{"formula": "bare tungsten(110)", "case": "reaction WOCl4 → WOCl3* + Cl* at a full inhibitor layer of butanethiol (bound by BuSH → C4H9S* + ½ H2; 6.1 per nm²), in-plane cell area 1.48 nm²", "xc": "r²SCAN+rVV10", "remark": "not checked against measurements; the inhibitors move aside, over an unknown barrier", "ΔE_rxn (separated reactants → adsorbed products) [eV]": -0.52}
{"formula": "amorphous HfO2 with 6.7 OH per 100 Å² of surface", "case": "tetrakis(dimethylamido)hafnium adsorbed on a full inhibitor layer of butyltrihydroxysilane (bound by Si(nBu)(OH)3 + OH* → SiC4H11O3* + H2O; 4.2 per nm²), A = 1.19 nm², P = 10 Pa", "xc": "transition-state theory on HSE06-D3(BJ)//r²SCAN+rVV10", "remark": "not checked against measurements; one patch of a glass that a learned potential made; the reference layer relaxed to a lower form; with estimated vibrations", "log10(θ) at adsorption-desorption equilibrium for the intact molecule, 250 °C, reactions ignored": -9.0}
{"formula": "bare TiN(100) surface", "case": "Mo(CO)6 adsorbed on a full inhibitor layer of aniline (bound by aniline → C6H6N* + ½ H2; 4.5 per nm²), in-plane cell area 1.78 nm²", "xc": "r²SCAN+rVV10", "d(C_mol···H_inh), shortest [Å]": 2.57, "vertical position of the precursor's Mo atom relative to the topmost non-hydrogen atom of the unperturbed layer, positive above [Å]": 3.9, "net Bader charge of the adsorbed molecule [e]": -0.02}
{"formula": "SiOCH, modeled as methylated amorphous SiO2 with 2.8 Si-CH3 and 1.4 OH per nm²", "case": "reaction O-H* + AlHMe2 → O-AlHMe* + CH4 (AlHMe2 = hydridodimethylaluminium) at a full inhibitor layer of (dimethylamino)trimethylsilane (bound by SiMe3(NMe2) + H* → SiC3H9* + C2H7N; 0.7 per nm²), A = 1.45 nm², P = 10 Pa", "xc": "transition-state theory on rev-vdW-DF2//r²SCAN+rVV10", "remark": "not checked against measurements; one patch of a glass that a learned potential made; the slab may have a lower form; with estimated vibrations", "log k (base 10, k in s⁻¹) for the surface reaction from the adsorbed state at 250 °C": -0.4}
{"formula": "bare ruthenium(0001)", "case": "reaction [C4H9S]* + AlEt3 → Et* + [C4H9S]AlEt2 (AlEt3 = triethylaluminium) at a full inhibitor layer of butanethiol (bound by BuSH → C4H9S* + ½ H2; 5.7 per nm²), A = 1.57 nm², P = 10 Pa", "xc": "transition-state theory on r²SCAN+rVV10", "remark": "not checked against measurements; from a constrained structure, not a true saddle; the final products' energy is unknown; with estimated vibrations", "log10(r_net / s⁻¹) per site at 150 °C, competing reactions neglected": -34.7, "log10(r_net / s⁻¹) per site at 250 °C, competing reactions neglected": -28.6, "log10(r_net / s⁻¹) per site at 350 °C, competing reactions neglected": -24.5}